high quartz (silicon(IV) oxide); PBEsol; energy relative to the C2/c phase: -7.94 meV/atom